Simulation summary

crystal; symmetry; system; method; result
MgCd₂S₃; No. 186; at 1.5 GPa; HSE06@PBE; calculated band gap Eg 2.6 eV
TlGaS2; -; sheet, +2% biaxial strain in its plane; LDA; min. optical phonon freq. at Γ (imag. as negative) 45.47 cm^-1